Computed values

| formula | symmetry | case | theory | wavenumber below which modes carry 50% of the heat in a polycrystal with 100 nm grains [cm⁻¹] | wavenumber below which modes carry 90% of the heat in a polycrystal with 100 nm grains [cm⁻¹] |
|---|---|---|---|---|---|
| HfTi2Pd4Sb4 | I-42m | at 300 K | DFT-r2SCAN | 54 | 115 |
| CdGaAsS | R3m | at 600 K | DFT-r2SCAN | 60 | 126 |